First-principles data

Compound  Symmetry  Case  Theory  Remark  ²⁹Si isotropic hyperfine coupling constant [MHz]  Silicon-29 dipolar hyperfine coupling constant (A∥ − A_iso)/2 [MHz]
beta-Si3N4  -  silver interstitial, charge -2, spin 1/2, about Cs symmetry, nucleus: Si with 4 N at 1.67 to 1.74 Å, 5.55 Å from the atom with the most spin  PBEsol on HSE06 geometries  this charge is never the stable one; the isotropic part lacks core polarization  -16.2  -0.92
3C-SiC  -  ruthenium replacing silicon, 3C polytype, charge +1, spin 1/2, about D2d symmetry, nucleus: Si with 4 C at 1.88 to 1.89 Å, 5.35 Å from the atom with the most spin, mean of 4 alike  DD-PBE0 on HSE06 geometries  the isotropic part lacks core polarization  -1.15  -0.31
α-quartz SiO2  P3221  boron replacing silicon neighboring the sodium interstitial, charge +1, spin 1/2, about C1 symmetry, nucleus: Si with 4 O at 1.61 to 1.62 Å, 3.82 Å from the atom with the most spin  r²SCAN on HSE06 geometries  not fully relaxed; the isotropic part lacks core polarization  3.25  -0.50
zincblende SiGe  -  cobalt interstitial, an ordered alloy, charge 0, spin 3/2, about Td symmetry, nucleus: Si with 4 Ge at 2.40 Å, 4.61 Å from the atom with the most spin, mean of 12 alike  PBEsol on HSE06 geometries  not a gapped ground state in this method; the isotropic part lacks core polarization  -2.72  -0.65
α-Al2O3  R-3c  C on O's site next to Si on Al's site, charge +2, spin 1/2, about C1 symmetry, nucleus: Si with 5 O at 1.78 to 1.92 Å and 1 C at 1.87 Å, part of the defect, 1.87 Å from the atom with the most spin  DD-PBE0 on HSE06 geometries  the isotropic part lacks core polarization  42.8  0.80
Si  -  substitutional zinc neighboring the chromium interstitial, charge -1, spin 5/2, about C3v symmetry, nucleus: Si with 4 Si at 2.32 to 2.41 Å and 1 Cr at 2.51 Å, 2.51 Å from the atom with the most spin, mean of 3 alike  HSE06 hybrid DFT  the isotropic part lacks core polarization  9.87  0.65
Si2N2O  Cmc21  F on O's site next to F on O's site, charge -1, spin 1/2, about Cs symmetry, nucleus: Si with 3 N at 1.77 to 1.80 Å and 2 F at 1.89 to 1.91 Å, with the most spin, mean of 2 alike  r²SCAN on HSE06 geometries  this charge is never the stable one; the isotropic part lacks core polarization  -297  -24.4
Al1 N1  -  boron replacing aluminum neighboring silicon replacing aluminum, charge 0, spin 1/2, about C1 symmetry, nucleus: Si with 4 N at 1.69 to 1.80 Å, part of the defect, 3.78 Å from the atom with the most spin  r²SCAN on HSE06 geometries  the isotropic part lacks core polarization  0.27  -0.15
β-Ga2O3  -  magnesium replacing gallium neighboring silicon replacing gallium, charge +1, spin 1/2, on the Ga site with 4 O at a mean 1.84 Å and the Ga site with 6 O at a mean 2.00 Å, about C1 symmetry, nucleus: Si with 4 O at 1.64 to 1.66 Å, part of the defect, 4.48 Å from the atom with the most spin  PBEsol on HSE06 geometries  the isotropic part lacks core polarization  0.22  -0.14
HfSiO4  I41/amd  Al on Si's site next to B on Si's site, charge -1, spin 1/2, about Cs symmetry, nucleus: Si with 4 O at 1.63 to 1.64 Å, 4.15 Å from the atom with the most spin  DD-PBE0 on HSE06 geometries  the isotropic part lacks core polarization  0.74  -0.18
diamond (C)  -  substitutional silicon neighboring interstitial carbon, charge +1, spin 1/2, about Cs symmetry, nucleus: Si with 4 C at 1.74 to 1.78 Å, part of the defect, 2.33 Å from the atom with the most spin  r²SCAN on HSE06 geometries  the isotropic part lacks core polarization  2.94  -1.56